Simulation summary

revPBE predicts that Al₃Ta₂C₄ [P6₃/mmc] has a D(E) averaged from about 0.4 eV below to about 0.4 eV above EF of 0.135 states/eV per atom. DFT (PBEsol) gives CaCu5-type Co₅La (+1% uniaxial strain along [1-100]) an average strain perpendicular to the loading direction of -0.361 %.